DFT results

Ti2N2O [Cmc2_1, No. 36]
functional: DD-r2SCANH
calculated smallest valence-to-conduction band gap at the same k-point: 3.678 eV

Cd3MgS2Se2 [R3m, No. 160], biaxially strained by +2% in the (0001) plane, cell otherwise fixed
functional: PBEsol
wavenumber of the lowest-lying optical phonon at the Brillouin zone centre (negative if imaginary): -50.19 1/cm

RuMn3Sc2Si4 [C222, No. 21]
functional: LDA
remark: doubtful: it includes the strain energy of another functional's geometry
formation enthalpy: -0.56 eV/atom

silver(II) sulphate [P-1, No. 2], +1.5% (010) biaxial strain
functional: PET-OMAD-S (machine-learned potential)
cell volume per atom: 14.2 Å^3/atom

AlGa2In2N5 [R3m, No. 160]
functional: GFN1-xTB (tight binding)
elastic tensor component C44: 37.19 GPa
ν_H: 0.299
estimated Vickers hardness (empirical correlation): 6.159 GPa
longitudinal wave speed c_L in a polycrystal: 5.151 km s⁻¹
shear sound speed (polycrystalline): 2.759 km s⁻¹
elastic Debye temperature θ_D: 376.7 K

CoZrMg [Cmcm, No. 63], at 9 GPa
functional: PET-OMat-S (machine-learned potential)
remark: without LO-TO splitting
ω_max(Γ): 319 1/cm

WRu2Cu [P4/mmm]
functional: PBEsol
elastic Debye temperature θ_D: 376.0 K

GaLuF6 [R-3, No. 148]
functional: WC
remark: without LO-TO splitting
ω_max(Γ): 613 1/cm

Al3InP3As [P3m1, No. 156]
functional: LDA
cell volume per atom: 21.7 Å^3/atom

polar orthorhombic zirconium(IV) oxide, sheared by +3.6% between the [001] and [010] axes
functional: PET-OMAD-S (machine-learned potential)
total energy per atom referenced to zero strain: 3.621 meV atom⁻¹
τ: 2.828 GPa

InCu5F8 [I-4, No. 82]
functional: PBEsol
remark: without LO-TO splitting
ω_max(Γ): 476 1/cm

In2CO [I-42d, No. 122]
functional: WC
calculated electronic band gap: 0.00 eV

AgMgRbTe2 [I-4m2, No. 119], +0.5% uniaxial deformation along [001]
functional: GW (G0W0@HSE06)
calculated smallest valence-to-conduction band gap at the same k-point: 2.847 eV

Hf2ZrSeTe5 [P3m1], at 6 GPa
functional: HISS+SOC
calculated electronic band gap: 0.00 eV

HgCd2SSe2 [P3m1, No. 156]
functional: PBEsol
cell volume per atom: 27.2 Å^3/atom

Hf4Se7S [Cm]
functional: BEEF-vdW
directionally averaged hole effective mass (harmonic mean): 0.284 m₀

TaNaOCl4 [C2, No. 5], biaxially strained by -2.4% in the (100) plane, cell otherwise fixed
functional: rVV10
nearest-neighbor distance averaged over all atoms: 2.345 Å
shortest O nearest-neighbour distance: 1.894 Å
first-shell O bond distance (max.): 1.894 Å

Rh3Sc2Ge [R-3m, No. 166]
functional: r2SCAN+SOC
cell volume per atom: 16.2 Å^3/atom

ordered Cd0.8Zn0.2Te [R3m, No. 160]
functional: r²SCAN
cell volume per atom: 33.9 Å^3/atom

CsRbK2MgAs2 [R3m]
functional: PBEsol
wavenumber of the lowest-lying optical phonon at the Brillouin zone centre (negative if imaginary): 30.73 1/cm

Ag3ScLa2 [P4/mmm, No. 123], in the unit cell of Ca2ScAg3
functional: r²SCAN
density of states within about 0.2 eV of the Fermi energy: 0.888 states/eV per atom
unscreened plasma energy averaged over polarisation directions: 4.697 eV
intraband plasma energy for polarisation parallel to the basal plane: 5.195 eV
free-carrier plasma energy in the c direction: 3.493 eV
direction-averaged ρλ: 11.30 10⁻¹⁶ Ω m²
resistivity–mean free path product in the basal plane: 9.545 10⁻¹⁶ Ω m²

TlNaTe2 [R-3m, No. 166]
functional: r²SCAN
formation enthalpy: -0.45 eV/atom

Cd3SSe2 [P3m1]
functional: r²SCAN
cell volume per atom: 27.7 Å^3/atom

Ga4P2AsSb [P3m1, No. 156], +1% uniaxial deformation along [1-100]
functional: SCAN
calculated electronic band gap: 0.00 eV

half-Heusler SnIrTa
functional: PET-OMAD-S (machine-learned potential)
cell volume per atom: 19.6 Å^3/atom

PdKCsI4 [Pmmm, No. 47]
functional: HISS
bulk elastic modulus: 8 GPa

SrZn2CdGa [I4mm]
functional: r²SCAN
density: 6.092 g/cm3
nearest-neighbor distance averaged over all atoms: 2.759 Å
a-axis lattice constant: 4.442 Å
c-axis length: 11.07 Å
⟨d_NN⟩ (Cd site, 5-fold coordination): 2.712 Å

Fe5ZrO3 [P31m, No. 157]
functional: r²SCAN
net magnetization: 1.69 μ_B/atom

Mn2OSe [I-42d]
functional: PBEsol+SOC
remark: not the ground state
net magnetization: 2.48 μ_B/atom

SnAgSr [Imm2, No. 44]
functional: r²SCAN
ρ(300 K): 45.6 μΩ-cm

La5LuIn2N2 [I4/mmm]
functional: HSE06
bulk elastic modulus: 74 GPa

GaIn2Na3O6 [P-31m, No. 162], -2% uniaxial deformation along [0001]
functional: r2SCAN+rVV10+SOC
calculated electronic band gap: 2.99 eV